At the ωB97M-V/SMD//B3LYP-D4 level, the aqueous cleavage of the Si-O bond of Si(OSiH3)3-OH (a cluster model of SiO2) by acetic acid (3 further explicit waters, etchant at 1 mol/L, associative path) (remark: this method missed its lab check) shows a gas-phase electronic part of the Gibbs energy barrier at 25 °C of -17.2 kJ/mol, a continuum solvation part of the Gibbs energy barrier at 25 °C of 18.5 kJ/mol, a zero-point part of the Gibbs energy barrier at 25 °C of 1.5 kJ/mol, a thermal enthalpy part of the Gibbs energy barrier at 25 °C of -4.2 kJ/mol and an entropic (-TΔS) part of the Gibbs energy barrier at 25 °C of 65.9 kJ/mol.
According to ωB97M-V/SMD//B3LYP-D4, the solution-phase oxidation by HO2⁻ of the Si–Si linkage in Si(SiH3)(OH)F–SiH3 (a cluster mimicking silicon, with water as solvent) (3 extra explicit H2O, [etchant] = 1 M, multistep oxidation pathway) (remark: this method missed its lab check) has a gas-phase electronic part of the Gibbs energy barrier at 25 °C of 34.7 kJ/mol, a continuum solvation part of the Gibbs energy barrier at 25 °C of 9.3 kJ/mol, a zero-point part of the Gibbs energy barrier at 25 °C of -9.9 kJ/mol, a thermal enthalpy part of the Gibbs energy barrier at 25 °C of -4.9 kJ/mol and an entropic (-TΔS) part of the Gibbs energy barrier at 25 °C of 12.1 kJ/mol.
According to ωB97M-V/SMD//B3LYP-D4, aqueous Si-N bond scission in Si(NH2)2F-NHSiH3 (a cluster representing silicon nitride) by HF in the presence of H3O⁺ (associative mechanism, 3 additional explicit waters, preformed etchant complex at 1 mol/L) (remark: this method missed its lab check; probably overstates the barrier, as another protonated group would leave first; ωB97M-V's Si-N barriers are far below those from measured etch rates) has a gas-phase electronic part of the Gibbs energy barrier at 25 °C of 31.1 kJ/mol, a continuum solvation part of the Gibbs energy barrier at 25 °C of 9.9 kJ/mol, a zero-point part of the Gibbs energy barrier at 25 °C of -9.7 kJ/mol, a thermal enthalpy part of the Gibbs energy barrier at 25 °C of 3.0 kJ/mol and an entropic (-TΔS) part of the Gibbs energy barrier at 25 °C of -7.6 kJ/mol.
According to ωB97M-V/SMD//B3LYP-D4, the hydrolysis of the Ge-Ge bond in Ge(GeH3)(OH)2-GeH3 (a cluster model of germanium) in aqueous solution (in neat water with 3 additional explicit waters, associative route) (remark: this method missed its lab check; ωB97M-V's barriers for Ge and SiGe are far above those from measured etch rates) has a gas-phase electronic part of the Gibbs energy barrier at 25 °C of 93.7 kJ/mol, a continuum solvation part of the Gibbs energy barrier at 25 °C of -8.6 kJ/mol, a zero-point part of the Gibbs energy barrier at 25 °C of 3.1 kJ/mol, a thermal enthalpy part of the Gibbs energy barrier at 25 °C of -3.3 kJ/mol and an entropic (-TΔS) part of the Gibbs energy barrier at 25 °C of 50.8 kJ/mol.
At the ωB97M-V/SMD//B3LYP-D4 level, the aqueous oxidation of the Si-Si bond of SiH-Si across the dimer of a nine-atom cage cut from Si(100) and capped with H (a cluster model of silicon) by H2O2 (3 extra explicit H2O, [etchant] = 1 M, multistep oxidation pathway) (remark: this method missed its lab check) shows a gas-phase electronic part of the Gibbs energy barrier at 25 °C of 52.3 kJ/mol, a continuum solvation part of the Gibbs energy barrier at 25 °C of 20.3 kJ/mol, a zero-point part of the Gibbs energy barrier at 25 °C of -3.8 kJ/mol, a thermal enthalpy part of the Gibbs energy barrier at 25 °C of 1.1 kJ/mol and an entropic (-TΔS) part of the Gibbs energy barrier at 25 °C of 50.3 kJ/mol.
At the ωB97M-V/SMD//B3LYP-D4 level, the silicon nitride wet-etch step in which water, aided by H3PO4, cleaves the Si-N bond of the model cluster Si(NH2)3-NHSiH3 in aqueous solution (explicit solvation by 3 further H2O, 1 mol dm⁻³ etchant, by an associative mechanism) (remark: this method missed its lab check; probably overstates the barrier, as another protonated group would leave first; ωB97M-V's Si-N barriers are far below those from measured etch rates) shows a gas-phase electronic part of the Gibbs energy barrier at 25 °C of 73.1 kJ/mol, a continuum solvation part of the Gibbs energy barrier at 25 °C of 31.6 kJ/mol, a zero-point part of the Gibbs energy barrier at 25 °C of -19.6 kJ/mol, a thermal enthalpy part of the Gibbs energy barrier at 25 °C of 2.3 kJ/mol and an entropic (-TΔS) part of the Gibbs energy barrier at 25 °C of -7.5 kJ/mol.
At the ωB97M-V/SMD//B3LYP-D4 level, the H3PO4-promoted aqueous-phase hydrolysis of the Si-O linkage in the SiF3-OSi(OH)2F cluster representing SiO2 (explicit solvation by 3 further H2O, 1 mol dm⁻³ etchant, by an associative mechanism) (remark: this method missed its lab check; rough, as its top isn't a saddle) shows a gas-phase electronic part of the Gibbs energy barrier at 25 °C of -40.4 kJ/mol, a continuum solvation part of the Gibbs energy barrier at 25 °C of 10.2 kJ/mol, a zero-point part of the Gibbs energy barrier at 25 °C of 7.8 kJ/mol, a thermal enthalpy part of the Gibbs energy barrier at 25 °C of -2.0 kJ/mol and an entropic (-TΔS) part of the Gibbs energy barrier at 25 °C of 62.9 kJ/mol.
According to ωB97M-V/SMD//B3LYP-D4, the Si–N bond-breaking reaction of Si(NHSiH3)2(OH)-NHSiH3 (a cluster representing silicon nitride) with HF and H3PO4 in water (associative mechanism, 3 additional explicit waters, preformed etchant complex at 1 mol/L) (remark: this method missed its lab check; another path, with a much lower barrier, may be taken instead; ωB97M-V's Si-N barriers are far below those from measured etch rates) has a gas-phase electronic part of the Gibbs energy barrier at 25 °C of 115.2 kJ/mol, a continuum solvation part of the Gibbs energy barrier at 25 °C of -18.8 kJ/mol, a zero-point part of the Gibbs energy barrier at 25 °C of -10.5 kJ/mol, a thermal enthalpy part of the Gibbs energy barrier at 25 °C of 2.2 kJ/mol and an entropic (-TΔS) part of the Gibbs energy barrier at 25 °C of -7.2 kJ/mol.
At the ωB97M-V/SMD//B3LYP-D4 level, the splitting of the silicon–hydrogen bond of Si(GeH3)(SiH3)2–H (a cluster mimicking SiGe) by the HF2⁻ anion in water (reactants plus 3 explicit H2O, etchant conc. 1 M, direct non-adduct route) (remark: this method missed its lab check) shows a gas-phase electronic part of the Gibbs energy barrier at 25 °C of 104.7 kJ/mol, a continuum solvation part of the Gibbs energy barrier at 25 °C of -40.7 kJ/mol, a zero-point part of the Gibbs energy barrier at 25 °C of -25.1 kJ/mol, a thermal enthalpy part of the Gibbs energy barrier at 25 °C of 12.6 kJ/mol and an entropic (-TΔS) part of the Gibbs energy barrier at 25 °C of 25.5 kJ/mol.
At the ωB97M-V/SMD//B3LYP-D4 level, the aqueous cleavage of the Ti-N bond of Ti(OH)3-NHTi(OH)3 (a cluster model of the oxidised surface of a nitride of Ti) by NH3 (3 further explicit waters, etchant at 1 mol/L, a path on which the metal first binds the new group) (remark: this method missed its lab check; the metal has fewer neighbors than in many solids, so may react far more easily than its film; the metal may hold too few waters; ωB97M-V's barriers on metals are below measured ones; forms with a further bridge, which can be much lower, were left out) shows a gas-phase electronic part of the Gibbs energy barrier at 25 °C of 56.7 kJ/mol, a continuum solvation part of the Gibbs energy barrier at 25 °C of 10.2 kJ/mol, a zero-point part of the Gibbs energy barrier at 25 °C of -14.2 kJ/mol, a thermal enthalpy part of the Gibbs energy barrier at 25 °C of 2.3 kJ/mol and an entropic (-TΔS) part of the Gibbs energy barrier at 25 °C of -8.1 kJ/mol.
At the ωB97M-V/SMD//B3LYP-D4 level, the aqueous cleavage of the Si-O bond of Si(OSiH3)F2-OSiH3 (a cluster model of SiO2) by water (helped by acetic acid) (explicit solvation by 3 further H2O, 1 mol dm⁻³ etchant, by an associative mechanism) (remark: this method missed its lab check) shows a gas-phase electronic part of the Gibbs energy barrier at 25 °C of 41.1 kJ/mol, a continuum solvation part of the Gibbs energy barrier at 25 °C of -54.4 kJ/mol, a zero-point part of the Gibbs energy barrier at 25 °C of -2.9 kJ/mol, a thermal enthalpy part of the Gibbs energy barrier at 25 °C of -4.1 kJ/mol and an entropic (-TΔS) part of the Gibbs energy barrier at 25 °C of 66.8 kJ/mol.
According to ωB97M-V/SMD//B3LYP-D4, aqueous Ge-Si scission with HF as the etching species (Ge(SiH3)F2-SiH3 cluster for SiGe) (reactants plus 3 explicit H2O, etchant conc. 1 M, direct non-adduct route) (remark: this method missed its lab check; ωB97M-V's barriers for Ge and SiGe are far above those from measured etch rates) has a gas-phase electronic part of the Gibbs energy barrier at 25 °C of 149.3 kJ/mol, a continuum solvation part of the Gibbs energy barrier at 25 °C of -34.0 kJ/mol, a zero-point part of the Gibbs energy barrier at 25 °C of -4.3 kJ/mol, a thermal enthalpy part of the Gibbs energy barrier at 25 °C of 2.0 kJ/mol and an entropic (-TΔS) part of the Gibbs energy barrier at 25 °C of 48.1 kJ/mol.
At the ωB97M-V/SMD//B3LYP-D4 level, the aqueous oxidation of the Ge-Ge bond of Ge(SiH3)2(OH)-GeH3 (a cluster model of SiGe) by HO2⁻ (+3 explicit H2O, 1 M etchant, 1-step oxidation) (remark: this method missed its lab check; ωB97M-V's barriers for Ge and SiGe are far above those from measured etch rates) shows a gas-phase electronic part of the Gibbs energy barrier at 25 °C of -67.9 kJ/mol, a continuum solvation part of the Gibbs energy barrier at 25 °C of 90.8 kJ/mol, a zero-point part of the Gibbs energy barrier at 25 °C of 3.5 kJ/mol, a thermal enthalpy part of the Gibbs energy barrier at 25 °C of 1.5 kJ/mol and an entropic (-TΔS) part of the Gibbs energy barrier at 25 °C of 51.7 kJ/mol.
At the ωB97M-V/SMD//B3LYP-D4 level, splitting of Si(OSiH3)2(CH3)–OSiH3 (a cluster mimicking low-k organosilica) at the Si–O bond by H2SO4 under aqueous conditions (associative mechanism, 3 additional explicit waters, preformed etchant complex at 1 mol/L) (remark: this method missed its lab check) shows a gas-phase electronic part of the Gibbs energy barrier at 25 °C of 9.4 kJ/mol, a continuum solvation part of the Gibbs energy barrier at 25 °C of 8.1 kJ/mol, a zero-point part of the Gibbs energy barrier at 25 °C of 3.1 kJ/mol, a thermal enthalpy part of the Gibbs energy barrier at 25 °C of -0.5 kJ/mol and an entropic (-TΔS) part of the Gibbs energy barrier at 25 °C of 62.3 kJ/mol.
According to ωB97M-V/SMD//B3LYP-D4, the breaking of the Si-O bond in a cluster model of SiO2, Si(OSiH3)(OH)2-OSiH3, on reaction with H2PO4⁻ in the aqueous phase (explicit solvation by 3 further H2O, 1 mol dm⁻³ etchant, by an associative mechanism) (remark: this method missed its lab check) has a gas-phase electronic part of the Gibbs energy barrier at 25 °C of -121.2 kJ/mol, a continuum solvation part of the Gibbs energy barrier at 25 °C of 109.7 kJ/mol, a zero-point part of the Gibbs energy barrier at 25 °C of 4.6 kJ/mol, a thermal enthalpy part of the Gibbs energy barrier at 25 °C of -4.2 kJ/mol and an entropic (-TΔS) part of the Gibbs energy barrier at 25 °C of 67.2 kJ/mol.
At the ωB97M-V/SMD//B3LYP-D4 level, the aqueous cleavage of the Si-Si bond of SiH2-SiH2 in the ring SiH2(SiH2)4 (a cluster model of amorphous silicon) by F⁻ (3 further explicit waters, etchant at 1 mol/L, associative path) (remark: this method missed its lab check) shows a gas-phase electronic part of the Gibbs energy barrier at 25 °C of -67.7 kJ/mol, a continuum solvation part of the Gibbs energy barrier at 25 °C of 88.6 kJ/mol, a zero-point part of the Gibbs energy barrier at 25 °C of -0.6 kJ/mol, a thermal enthalpy part of the Gibbs energy barrier at 25 °C of -2.8 kJ/mol and an entropic (-TΔS) part of the Gibbs energy barrier at 25 °C of 63.0 kJ/mol.
At the ωB97M-V/SMD//B3LYP-D4 level, the aqueous cleavage of the Si-O bond of Si(OH)3-OB(OH)3⁻ (a cluster model of borosilicate glass) by acid hydrolysis with H3O⁺ (explicit solvation by 3 further H2O, 1 mol dm⁻³ etchant, by an associative mechanism) (remark: this method missed its lab check) shows a gas-phase electronic part of the Gibbs energy barrier at 25 °C of 56.3 kJ/mol, a continuum solvation part of the Gibbs energy barrier at 25 °C of 5.4 kJ/mol, a zero-point part of the Gibbs energy barrier at 25 °C of -2.1 kJ/mol, a thermal enthalpy part of the Gibbs energy barrier at 25 °C of -5.1 kJ/mol and an entropic (-TΔS) part of the Gibbs energy barrier at 25 °C of 10.0 kJ/mol.
At the ωB97M-V/SMD//B3LYP-D4 level, the hydrolysis of the Si–C bond in Si(CH2SiH3)2(OH)-CH2SiH3 (a cluster model of SiC or SiCO) by water in aqueous solution (microsolvated by 3 additional waters, in pure water, direct adduct-free channel) (remark: this method missed its lab check) shows a gas-phase electronic part of the Gibbs energy barrier at 25 °C of 179.1 kJ/mol, a continuum solvation part of the Gibbs energy barrier at 25 °C of -33.8 kJ/mol, a zero-point part of the Gibbs energy barrier at 25 °C of -5.0 kJ/mol, a thermal enthalpy part of the Gibbs energy barrier at 25 °C of 0.3 kJ/mol and an entropic (-TΔS) part of the Gibbs energy barrier at 25 °C of 42.6 kJ/mol.
According to ωB97M-V/SMD//B3LYP-D4, the aqueous cleavage of the Ga-N bond of [Ga(OH)3-NH2]⁻ (a cluster model of GaN in an alkali) by OH⁻ (3 further explicit waters, etchant at 1 mol/L, hydrolysis) (remark: this method missed its lab check; continuum solvation is poor at so high a charge; the metal has fewer neighbors than in many solids, so may react far more easily than its film; the metal may hold too few waters; ωB97M-V's barriers on metals are below measured ones) has a gas-phase electronic part of the Gibbs energy barrier at 25 °C of 279.4 kJ/mol, a continuum solvation part of the Gibbs energy barrier at 25 °C of -339.5 kJ/mol, a zero-point part of the Gibbs energy barrier at 25 °C of 17.2 kJ/mol, a thermal enthalpy part of the Gibbs energy barrier at 25 °C of -4.5 kJ/mol and an entropic (-TΔS) part of the Gibbs energy barrier at 25 °C of 61.6 kJ/mol.
At the ωB97M-V/SMD//B3LYP-D4 level, the aqueous cleavage of the Ge-Si bond of Ge(OSiH3)3-SiH3 (a cluster model of SiGe under its native oxide) by HF (reactants plus 3 explicit H2O, etchant conc. 1 M, direct non-adduct route) (remark: this method missed its lab check; ωB97M-V's barriers for Ge and SiGe are far above those from measured etch rates) shows a gas-phase electronic part of the Gibbs energy barrier at 25 °C of 135.0 kJ/mol, a continuum solvation part of the Gibbs energy barrier at 25 °C of 10.7 kJ/mol, a zero-point part of the Gibbs energy barrier at 25 °C of -2.9 kJ/mol, a thermal enthalpy part of the Gibbs energy barrier at 25 °C of -0.4 kJ/mol and an entropic (-TΔS) part of the Gibbs energy barrier at 25 °C of 53.8 kJ/mol.
At the ωB97M-V/SMD//B3LYP-D4 level, the aqueous cleavage of the Si-Sn bond of SiH2(OH)-SnH3 (a cluster model of SiGeSn) by HF (3 further explicit waters, etchant at 1 mol/L, associative path) (remark: this method missed its lab check) shows a gas-phase electronic part of the Gibbs energy barrier at 25 °C of 17.1 kJ/mol, a continuum solvation part of the Gibbs energy barrier at 25 °C of -23.2 kJ/mol, a zero-point part of the Gibbs energy barrier at 25 °C of 10.8 kJ/mol, a thermal enthalpy part of the Gibbs energy barrier at 25 °C of -1.0 kJ/mol and an entropic (-TΔS) part of the Gibbs energy barrier at 25 °C of 52.2 kJ/mol.
At the ωB97M-V/SMD//B3LYP-D4 level, the attack of NH3(aq) that breaks the Si–N bond of Si(OH)3-NHSiH3 (a cluster representing silicon nitride) (explicit solvation by 3 further H2O, 1 mol dm⁻³ etchant, by an associative mechanism) (remark: this method missed its lab check; ωB97M-V's Si-N barriers are far below those from measured etch rates) shows a gas-phase electronic part of the Gibbs energy barrier at 25 °C of -13.7 kJ/mol, a continuum solvation part of the Gibbs energy barrier at 25 °C of 18.2 kJ/mol, a zero-point part of the Gibbs energy barrier at 25 °C of 16.9 kJ/mol, a thermal enthalpy part of the Gibbs energy barrier at 25 °C of -4.5 kJ/mol and an entropic (-TΔS) part of the Gibbs energy barrier at 25 °C of 63.9 kJ/mol.
According to ωB97M-V/SMD//B3LYP-D4, the aqueous cleavage of the Si-O bond of SiF-O at a corner of the cube Si8O12, whose other corners bear H (a cluster model of SiO2) by water (3 further explicit waters, in pure water, associative path) (remark: this method missed its lab check) has a gas-phase electronic part of the Gibbs energy barrier at 25 °C of 24.4 kJ/mol, a continuum solvation part of the Gibbs energy barrier at 25 °C of -7.4 kJ/mol, a zero-point part of the Gibbs energy barrier at 25 °C of -1.8 kJ/mol, a thermal enthalpy part of the Gibbs energy barrier at 25 °C of -1.3 kJ/mol and an entropic (-TΔS) part of the Gibbs energy barrier at 25 °C of 49.4 kJ/mol.
According to ωB97M-V/SMD//B3LYP-D4, the aqueous cleavage of the Si-O bond of SiF3-OSiF3 (a cluster model of SiO2) by HF with H3O⁺ (3 further explicit waters, etchant at 1 mol/L, its parts already together, associative path) (remark: this method missed its lab check; rough, as its top isn't a saddle) has a gas-phase electronic part of the Gibbs energy barrier at 25 °C of -17.6 kJ/mol, a continuum solvation part of the Gibbs energy barrier at 25 °C of -16.9 kJ/mol, a zero-point part of the Gibbs energy barrier at 25 °C of 11.5 kJ/mol, a thermal enthalpy part of the Gibbs energy barrier at 25 °C of 3.1 kJ/mol and an entropic (-TΔS) part of the Gibbs energy barrier at 25 °C of 51.8 kJ/mol.